Calculated properties

Compound  Symmetry  System  Theory  Remark  Result
rutile SnO2  P4_2/mnm  V_Sn×, 24-atom cell, O-rich  MACE-MPA-0+D3(BJ) (machine-learned potential)  -  E_form 6.51 eV
beta-MnO2  P42/mnm  (100) surface, 11.1 Å film  SevenNet-0 (machine-learned potential)  not the ground state  γ_surf 0.95 J/m^2
Ni2SiGe  Pmc2_1  (010) surface plane, 17.2 Å film  PBE  -  density of states within about 0.2 eV of the Fermi energy 0.439 states/eV per atom
MgBa2  I4/mcm  -  PBEsol  -  lattice parameter a 8.923 Å; lattice parameter c 7.159 Å; calculated density 3.483 g cm⁻³; mean nearest-neighbour (NN) spacing 3.706 Å; min. internuclear distance 3.580 Å
AlGa2As3  Imm2  (010) surface plane, 6.0 Å film  PBEsol  -  γ_surf 0.72 J/m^2
rock-salt SnSe  -  (001) surface plane, 8.9 Å film  PBEsol  -  mean nearest-neighbour (NN) spacing 2.876 Å; slab thickness between the outermost nuclei 5.783 Å; min. internuclear distance 2.861 Å
VNbSe4  Cmmm  (100) surface, 13.0 Å film  PBEsol  -  vacuum work function 4.87 eV
VS2  R-3m  nanosheet, 1 layer  r2SCAN  -  vacuum work function 5.56 eV
Hf2Se3Te  P3m1  -  rSCAN  -  density of states within about 0.4 eV of the Fermi energy 0.135 states/eV per atom
BiSbSeTe2  -  nanosheet  r2SCAN  -  lattice parameter a 4.261 Å; b 7.408 Å; mean nearest-neighbour (NN) spacing 2.962 Å; thickness d from the bottommost to the topmost atom 7.166 Å; mean nearest-neighbour (NN) distance of selenium for a coordination number of 6 3.077 Å
Nb3WTa2C3N3  P31m  -  WC  doubtful: it includes the strain energy of another functional's geometry  formation energy from the elements -0.85 eV/atom
WNbS3Se  P3m1  S_W×, 24-atom cell, from the pure elements  PBE  doubtful: it includes the strain energy of another functional's geometry  E_form 4.91 eV
BiSb3Se2Te4  Cm  nanosheet, 1 layer  PBE+D3(BJ)  -  electron affinity (EA) 4.29 eV
HfSnSiO6  P2  -  PBEsol  -  atomic volume 20.0 Å3/atom
PtAu  -  slab cut parallel to the (110) plane, about 8 Å thick, with Li for the outermost Au  LDA  -  calculated energy gap 0.00 eV
Zn7HgSeS7  Pm  -  Stillinger-Weber (force field)  -  atomic volume 20.9 Å3/atom